r2SCAN gives KZrS2 (R-3m) a C13 of 35.78 GPa, a C33 of 107.2 GPa, a C44 of 41.34 GPa, an isotropic Poisson ratio (VRH) of 0.239, an isotropic aggregate V_P of 5.608 km s⁻¹ and a transverse acoustic velocity v_T in polycrystalline form of 3.283 km s⁻¹.
r2SCAN gives IrPb (P6_3/mmc) a C13 of 123.9 GPa, a C33 of 241.2 GPa, a C44 of 82.02 GPa, an isotropic Poisson ratio (VRH) of 0.343, an isotropic aggregate V_P of 3.650 km s⁻¹ and a transverse acoustic velocity v_T in polycrystalline form of 1.786 km s⁻¹.
r2SCAN predicts that zinc indium selenide (P-42m) has a C13 of 32.04 GPa, a C33 of 56.05 GPa, a C44 of 30.73 GPa, an isotropic Poisson ratio (VRH) of 0.274, an isotropic aggregate V_P of 3.608 km s⁻¹ and a transverse acoustic velocity v_T in polycrystalline form of 2.012 km s⁻¹.
r2SCAN predicts that Ru2Co3PtAl6 (P4/mmm) has a C13 of 136.5 GPa, a C33 of 345.5 GPa, a C44 of 129.1 GPa, a highest spin magnetic moment among all atomic sites of 0.649 μB, an isotropic Poisson ratio (VRH) of 0.260 and an isotropic aggregate V_P of 6.568 km s⁻¹.